| Crystal | Symmetry | Theory | Average optical absorption energy of the F center from EOM-CCSD [eV] | Lowest F-center absorption energy (EOM-CCSD) [eV] | EOM-CCSD splitting of the F-centre absorption band [eV] |
|---|---|---|---|---|---|
| fluorite-type magnesium fluoride | Fm-3m, no. 225 | EOM-CCSD | 4.58 | 4.58 | 0.00 |